compound & space group & theory & wavelength of the dip in reflectivity [nm] & minimum reflectance of the dip [%] \\
\hline
rhombohedral Sn2PbLi8 & R-3m & DFT-r2SCAN & 490 & 33 \\
monoclinic Al4Au3Cu7 & C2/m & DFT-r2SCAN & 540 & 48 \\
CaYPd4Sn2 & P-6m2 & DFT-r2SCAN & 470 & 30 \\
MgIr2Al & P4/mmm & DFT-r2SCAN & 670 & 39 \\
orthorhombic RhMoV6 & Cmmm & DFT-r2SCAN & 450 & 56 \\
CaFeCuC & P4/nmm & DFT-r2SCAN & 550 & 44 \\
cubic BiAu4Y & F-43m & DFT-r2SCAN & 460 & 53 \\
rhombohedral Cu2PtPdSc4 & R-3m & DFT-r2SCAN & 440 & 22 \\
CaPtAgAl5 & Imm2 & DFT-r2SCAN & 610 & 55 \\
orthorhombic Pd6NiTi2 & Fmmm & DFT-r2SCAN & 560 & 57 \\
tetragonal Bi2Ni2La & P4/nmm & DFT-r2SCAN & 440 & 41 \\
orthorhombic Y5AsSe4 & Immm & DFT-r2SCAN & 510 & 9 \\
orthorhombic TiCu3Te2Se2 & Cmm2 & DFT-r2SCAN & 420 & 28 \\
tetragonal In3MgBa2Ge4 & P-4m2 & DFT-r2SCAN & 700 & 49 \\
Sc5Ru3 & P4/mmm & DFT-r2SCAN & 500 & 39 \\
L12 Ru3Nb & Pm-3m & DFT-r2SCAN & 610 & 57 \\
CaBi3O6 & R-3 & DFT-r2SCAN & 690 & 12 \\
La2PtAl6Ge4 & R-3m & DFT-r2SCAN & 480 & 44 \\
orthorhombic W2B3 & Imm2 & DFT-r2SCAN & 450 & 42 \\
rhombohedral Zn6RhNiBa2 & R-3m & DFT-r2SCAN & 720 & 42 \\
orthorhombic RuY4Te3 & Cmmm & r²SCAN+rVV10 & 460 & 31 \\
orthorhombic Pd4La3Ge4 & Immm & DFT-r2SCAN & 420 & 36 \\
hexagonal AuV3C2 & P63/mmc & DFT-r2SCAN & 400 & 41 \\
orthorhombic Ni2MgAs & Cmcm & DFT-r2SCAN & 480 & 41 \\